| Compound | System | Method | Remark | E$_{vac}$ − E$_{CBM}$ [eV] |
|---|---|---|---|---|
| ordered Sb₂S₀.₅Se₀.₅Te₂ | free-standing 2D crystal, -2% uniaxial strain along a shortest lattice vector | DFT (PBEsol) | doubtful | 4.04 |
| SnGeS$_{3}$ | two-dimensional (2D) nanosheet, strained +2% along both in-plane axes | SCAN | - | 3.78 |
| SnZnSe$_{2}$ | two-dimensional (2D) nanosheet | PBEsol+D3(BJ) | doubtful | 3.86 |
| InBr$_{3}$ (indium(III) bromide) | two-dimensional (2D) nanosheet | WC | - | 4.34 |
| SnS | sheet | DFT-LDA | - | 3.43 |
| WMoS3Te | sheet, +0.8% biaxial strain in its plane | DFT (r2SCAN) | doubtful | 4.70 |
| WCrO$_{6}$ | two-dimensional (2D) nanosheet | DFT (r2SCAN) | doubtful | 8.38 |
| TiS$_{2}$ (titanium disulfide) | two-dimensional (2D) nanosheet, strained +1% along both in-plane axes | DFT (r2SCAN) | - | 5.74 |
| SnS$_{2}$ (tin disulfide) | two-dimensional (2D) nanosheet | DFT-LDA | - | 5.40 |
| BiOBr (bismuth oxybromide) | two-dimensional (2D) nanosheet | DFT (r2SCAN) | - | 4.75 |
| SnSeTe | two-dimensional (2D) nanosheet, strained +2% along both in-plane axes | r²SCAN+rVV10 | - | 5.69 |
| SnInBiTe4 | sheet, +3% uniaxial strain along a shortest lattice vector | AM05 | doubtful | 4.75 |
| ScGeBiTe$_{4}$ | two-dimensional (2D) nanosheet | DFT (r2SCAN) | doubtful | 4.98 |
| As$_{5}$P | two-dimensional (2D) nanosheet | DFT-LDA | doubtful | 4.08 |
| Pb2SSe | sheet, +1.6% biaxial strain in its plane | HSEsol | doubtful | 2.96 |
| GaB$_{3}$N$_{2}$P$_{2}$ | two-dimensional (2D) nanosheet, in-plane uniaxial ε = +1%, ⊥ shortest lattice translation | hybrid DFT (HSE06) | doubtful | 3.21 |
| In2Sb2STe5 | sheet | DFT (r2SCAN) | - | 4.93 |
| Ge$_{2}$Bi$_{2}$Se$_{5}$ | two-dimensional (2D) nanosheet, strained +0.5% along both in-plane axes | sX-LDA | - | 5.24 |
| NpSeO$_{5}$ | two-dimensional (2D) nanosheet | DFT (PBEsol) | - | 5.56 |
| WMoO$_{6}$ | two-dimensional (2D) nanosheet | HSE12s | doubtful | 6.69 |
| Bi$_{2}$O$_{2}$ClBr | two-dimensional (2D) nanosheet, strained -2% along both in-plane axes | DFT-LDA | - | 5.01 |
| InSe (indium monoselenide) | two-dimensional (2D) nanosheet, uniaxial ε = -0.8% along the shortest lattice translation | vdW-DF-C09 | - | 4.31 |
| BiSb$_{3}$SeTe$_{5}$ | two-dimensional (2D) nanosheet | DFT (r2SCAN) | doubtful | 4.26 |
| GeBiSbS$_{4}$ | two-dimensional (2D) nanosheet | optB88-vdW | - | 5.02 |
| SnTe (tin telluride) | two-dimensional (2D) nanosheet | HSE06@PBE | - | 3.17 |
| W$_{2}$S$_{2}$SeTe | two-dimensional (2D) nanosheet | r²SCAN+rVV10 | doubtful | 4.13 |
| HfZrTi$_{2}$Se$_{8}$ | two-dimensional (2D) nanosheet, +1% in-plane uniaxial strain perpendicular to the shortest lattice vector, other dimensions fixed | N12-SX | - | 5.02 |
| K$_{2}$O (potassium oxide) | two-dimensional (2D) nanosheet | DFT (r2SCAN) | - | 0.92 |
| SnGeBi$_{4}$Se$_{8}$ | two-dimensional (2D) nanosheet, strained +1% along both in-plane axes | r²SCAN+rVV10 | doubtful | 5.81 |
| CdSnSeTe | two-dimensional (2D) nanosheet, strained -1% along both in-plane axes | MS2 | doubtful | 4.48 |
| ZnBr$_{2}$ (zinc bromide) | two-dimensional (2D) nanosheet | DFT (r2SCAN) | - | 3.32 |
| CuCl2 | sheet, -2.4% uniaxial strain in its plane, at right angles to a shortest lattice vector | r²SCAN+D4 | - | 6.30 |